DFT results

BLYP run on Ta7W5 (Cmmm), Ti substituting for W (next to 7 Ta and 7 W), 1 in 10 finished: DOS within ~0.4 eV of EF = 0.939 states/eV per atom
LDA run on VW3CN3 (P3m1), neutral N interstitial, 32-atom cell finished: DOS within ~0.4 eV of EF = 0.336 states/eV per atom
GGA-PBEsol run on LuPd3Au (Cm) finished: DOS within ~0.4 eV of EF = 0.533 states/eV per atom, highest Γ-point phonon frequency of the simulation cell = 167.9 cm-1, formation energy referenced to the I4/m phases of LuPd4 and LuAu4 = -9.080 meV/atom
r2SCAN+SOC run on Nb8AsP7 (Amm2), substitutional Bi on the P site (Bi_P) (site 3 of 5), 1 out of 14 finished: DOS within ~0.4 eV of EF = 0.269 states/eV per atom
N12 run on Hf2Nb2Ti3C7 (R-3m), substitutional Zr on the Hf site (Zr_Hf), doped with 25% zirconium finished: DOS within ~0.4 eV of EF = 0.234 states/eV per atom
r²SCAN run on WRhPt3Ni (Cmcm) finished: DOS within ~0.4 eV of EF = 1.014 states/eV per atom
r²SCAN run on Mn23C6 (Fm-3m), substitutional Al on the Mn site (Al_Mn) (3-fold site), 1 out of 23 (remark: doubtful: the cells may be in different spin or electronic states, so their differences needn't come from the stated change) finished: DOS within ~0.4 eV of EF = 0.725 states/eV per atom, spin polarization ratio near the Fermi energy = -1.06 %, net μ_spin per cell = 9.362 Bohr magnetons
TASK run on FeCo2Ga (Fm-3m) finished: DOS within ~0.4 eV of EF = 0.474 states/eV per atom, spin polarization ratio near the Fermi energy = -28.20 %, highest spin moment of any atom = 3.055 Bohr magnetons
GGA-PBEsol run on TiNbCo5Al (P4/mmm), neutral vacant Nb site (Vac_Nb), 32 atoms/cell finished: DOS within ~0.4 eV of EF = 0.850 states/eV per atom, spin polarization ratio near the Fermi energy = -42.20 %, net μ_spin per cell = 7.834 Bohr magnetons, highest spin moment of any atom = 1.086 Bohr magnetons
r²SCAN run on mu-Ta6Fe7 finished: DOS within ~0.4 eV of EF = 0.841 states/eV per atom, spin polarization ratio near the Fermi energy = 12.14 %, highest spin moment of any atom = 2.587 Bohr magnetons
HSE06 run on Ta3TiVC5 (R3m), neutral vacant vanadium site (Va_V), 40 atoms/cell finished: DOS within ~0.4 eV of EF = 0.251 states/eV per atom
MGGAC run on InB4N4P (R3m) finished: DOS within ~0.4 eV of EF = 0.122 states/eV per atom
GGA-PBEsol run on theta-TaN (P-6m2), substitutional Re on the Ta site (Re_Ta), 1 out of 18 finished: DOS within ~0.4 eV of EF = 0.156 states/eV per atom
r2SCAN+rVV10 run on Y2Ni4SnGe3 (P-4m2) finished: DOS within ~0.4 eV of EF = 0.531 states/eV per atom
r²SCAN run on Pd5AgSi (P4/mmm), substitutional Au on the Pd site (Au_Pd) (12-fold site), 1 out of 20 finished: DOS within ~0.4 eV of EF = 0.424 states/eV per atom
r²SCAN run on SrPtCu4 (P-6m2), substitutional Na on the Sr site (Na_Sr), 1 out of 6 finished: DOS within ~0.4 eV of EF = 0.263 states/eV per atom
GGA-PBEsol run on Ru2CoNi3Al6 (P3m1), neutral antisite Al on the Ni sublattice (Al_Ni) (site 1 of 3), 36 atoms/cell finished: DOS within ~0.4 eV of EF = 0.415 states/eV per atom
HSE06 run on HfPdCu (P4/mmm) finished: DOS within ~0.4 eV of EF = 0.347 states/eV per atom
HISS run on Ta3C2 (R-3m), substitutional Sc on the Ta site (Sc_Ta) (6-fold site), 1 out of 21 finished: DOS within ~0.4 eV of EF = 0.229 states/eV per atom
r²SCAN run on TaNbC (Pmc21) finished: DOS within ~0.4 eV of EF = 0.276 states/eV per atom, arithmetic mean of the Voigt and Reuss shear moduli = 144.4 GPa, E_Hill = 364.6 GPa, formation energy referenced to the Pnma phases of Nb2C and Ta2C = -1.583 meV/atom, Hill-averaged Poisson ratio = 0.263, speed of sound (longitudinal, polycrystalline) = 6.282 km s⁻¹
r²SCAN run on VRh6Ga (P4/mmm), substitutional Ni on the Rh site (Ni_Rh) (next to 8 Rh and 4 V), 1 out of 24 finished: DOS within ~0.4 eV of EF = 0.820 states/eV per atom
GGA-PBEsol run on Hf6CoP2 (P31m), substitutional Nb on the Hf site (Nb_Hf) (14-fold site), 1 out of 18 finished: DOS within ~0.4 eV of EF = 0.702 states/eV per atom
vdW-DF-cx run on Ir7Cu (Fm-3m), substitutional Au on the Cu site (Au_Cu), 1 out of 4 finished: DOS within ~0.4 eV of EF = 1.203 states/eV per atom
r²SCAN run on Co2HfSi2 (I4/mmm), substitutional La on the Hf site (La_Hf), 1 out of 5 finished: DOS within ~0.4 eV of EF = 0.512 states/eV per atom
BEEF-vdW run on LaTi2FeO6 (R3) finished: DOS within ~0.4 eV of EF = 0.496 states/eV per atom, spin polarization ratio near the Fermi energy = -76.39 %, highest spin moment of any atom = 3.409 Bohr magnetons
HSE06 run on VNi2Si3 (P-4m2), neutral antisite Si on the vanadium sublattice (Si_V), 24 atoms/cell finished: DOS within ~0.4 eV of EF = 0.265 states/eV per atom, spin polarization ratio near the Fermi energy = 32.93 %, net μ_spin per cell = 4.794 Bohr magnetons, highest spin moment of any atom = 1.685 Bohr magnetons
vdW-DF3-opt2 run on Sc4NiCu3 (P4/mmm) finished: DOS within ~0.4 eV of EF = 0.801 states/eV per atom
GGA-PBEsol run on WMoIrRh (Pmmm), neutral vacant W site (Vac_W), 32 atoms/cell finished: DOS within ~0.4 eV of EF = 0.706 states/eV per atom
HISS run on Ta2NbWC3 (R3m), substitutional Cr on the Nb site (Cr_Nb), 1 out of 4 finished: DOS within ~0.4 eV of EF = 0.273 states/eV per atom, spin polarization ratio near the Fermi energy = 1.98 %, net μ_spin per cell = 2.414 Bohr magnetons, highest spin moment of any atom = 2.582 Bohr magnetons
r2SCAN+SOC run on CaScCu2Ga2 (P-3m1) finished: DOS within ~0.4 eV of EF = 0.460 states/eV per atom
r²SCAN run on TiNi2Si2 (I4/mmm), substitutional Al on the Si site (Al_Si), doped with 5.56% aluminum finished: DOS within ~0.4 eV of EF = 0.661 states/eV per atom
GGA-PBEsol run on ZrTaNb2 (P4/mmm) finished: DOS within ~0.4 eV of EF = 1.470 states/eV per atom